Simulation summary

Ti on the Si site at the (111) twin boundary in MnP-type NiSi (solute coverage of one atom per 1.14 nm²) was studied in RPBE (remark: not checked against measurements), where its energy change on moving the solute from a substitutional site in bulk NiSi to the most stable segregation site equals -0.39 eV.